Crystal  System  Method  Remark  Oxygen-17 quadrupolar coupling C_Q [MHz]  Quadrupolar asymmetry parameter ηQ
amorphous phase of InGaZnO4 (3 K/ps quench)  O atom (bonded to 2 In, 1 Ga and 1 Zn at 1.80 to 2.47 Å), quenched structure 3, no defects  DFT-r2SCAN  such values missed their lab check; a learned potential made the glass  2.14  0.12